{"compound": "LaGdO2Br2", "space_group": "P4mm", "method": "r2SCAN+rVV10", "magnetic moment [μB/atom]": 0.0}
{"compound": "SrRu2As2", "space_group": "I4/mmm", "method": "r2SCAN", "bulk modulus [GPa]": 84}
{"compound": "TmPtSn", "space_group": "P-62m", "method": "r2SCAN", "formation energy [eV/atom]": -1.2}
{"compound": "EuMg(CO3)2", "space_group": "R32", "method": "HSE06", "band gap by HSE06 [eV]": 3.38}
{"compound": "Os2CoGe", "space_group": "I4/mcm", "method": "r2SCAN", "volume [Å³/atom]": 14}
{"compound": "BaSr2F6", "space_group": "P-62m", "method": "PBE0", "magnetic moment [μB/atom]": 0.0}
{"compound": "La4ScMg3", "space_group": "Cmmm", "method": "PBE", "formation energy [eV/atom]": -0.1}
{"compound": "La2Be2TiO7", "space_group": "C2/c", "method": "DD-r2SCANH with spin-orbit coupling", "excess of the least direct gap over the band gap by DD-r2SCANH [eV]": 0.00}
{"compound": "chalcopyrite CuAlSe2", "space_group": "I-42d", "method": "r2SCANh", "formation energy [eV/atom]": -0.8}
{"compound": "WPt3", "space_group": "I4/mmm", "method": "r2SCAN", "volume [Å³/atom]": 15}
{"compound": "LiCd2Te2F13", "space_group": "C2", "method": "r2SCAN+D4", "calculated least direct gap [eV]": 5.17}
{"compound": "delta-K3AlF6", "method": "r2SCAN+rVV10", "formation energy [eV/atom]": -3.5, "measured": "K3AlF6 (I41/a): formation enthalpy -3358.1 kJ/mol"}
{"compound": "WNiP2", "space_group": "P63/mmc", "method": "r2SCAN", "density [g/cm³]": 9.41, "energy above competing phases [meV/atom]": -49, "cohesive energy [eV/atom]": 5.36, "states at Fermi level [per eV per atom]": 0.24}
{"compound": "CrMn2C2", "space_group": "Pnma", "system": "nonmagnetic calculation", "method": "PBE", "bulk modulus [GPa]": 336}
{"compound": "NaScP2Se6", "space_group": "P2/c", "method": "r2SCAN", "volume [Å³/atom]": 27}
{"compound": "Ca2Ag3Zn14", "space_group": "R3m", "method": "r2SCAN", "magnetic moment [μB/atom]": 0.0}
{"compound": "RbAgCuS2", "space_group": "I-4m2", "method": "r2SCAN", "volume [Å³/atom]": 22}
{"compound": "Dy3Au3Sb4", "space_group": "I-43d", "method": "PBE", "formation energy [eV/atom]": -0.8}
{"compound": "TlSbTe2", "space_group": "C2/m", "method": "r2SCAN+rVV10", "calculated band gap [eV]": 0.3}
{"compound": "BaAl2O(BO3)2", "space_group": "R32", "method": "AFQMC on cohesion (with the RPA's size correction)", "cohesive energy by AFQMC [eV per atom]": 6.45, "share of the cohesive energy that comes from correlation [%]": 26}
{"compound": "SrCd2", "space_group": "P6/mmm", "method": "r2SCAN", "magnetic moment [μB/atom]": 0.0}
{"compound": "LaAuAl", "space_group": "Pnma", "method": "PBEsol", "volume [Å³/atom]": 22}
{"compound": "infinite-layer SrFeO2", "system": "j: 0.65, double counting: following, kelvin: 600", "method": "PBEsol+DMFT at 600 K with J = 0.65 eV, paramagnetic", "paramagnet's gap by DMFT [eV]": 0.8, "paramagnet's largest lasting local moment along one axis by DMFT [μB]": 3.8, "largest instantaneous local moment along one axis by DMFT [μB]": 3.80}
{"compound": "Mg2NiIrO6", "space_group": "R3", "method": "r2SCAN+U", "formation energy [eV/atom]": -1.8}
{"compound": "BiAuBr6", "space_group": "C2/c", "method": "r2SCAN+rVV10", "density [g/cm³]": 5.93, "cohesive energy [eV/atom]": 2.41}
{"compound": "VO", "space_group": "P63/mmc", "system": "double counting: following, kelvin: 600", "method": "PBEsol+DMFT at 600 K, paramagnetic", "paramagnet's gap by DMFT [eV]": 1.5, "paramagnet's largest lasting local moment along one axis by DMFT [μB]": 2.8, "largest instantaneous local moment along one axis by DMFT [μB]": 2.90}
{"compound": "CuInGeS4", "space_group": "I-4", "method": "r2SCAN+rVV10", "formation energy [eV/atom]": -0.5}
{"compound": "UCo2Si2", "space_group": "I4/mmm", "method": "r2SCAN", "largest atomic moment [μB]": 2.07, "magnetisation [T]": 0.06, "size of the spin polarisation at Fermi level [%]": 14}
{"compound": "Sr2MnRuO6", "space_group": "I4/mmm", "method": "r2SCAN", "calculated band gap [eV]": 0.0}
{"compound": "NaCo3F8", "space_group": "P-1", "method": "r2SCAN+U", "formation energy [eV/atom]": -2.4}
{"compound": "KMnO2", "space_group": "Pmmn", "method": "r2SCAN+U+rVV10", "density [g/cm³]": 4.04, "energy above competing phases [meV/atom]": 6}
{"compound": "K2Au3Tl", "space_group": "Pmma", "method": "PBE", "magnetic moment [μB/atom]": 0.0}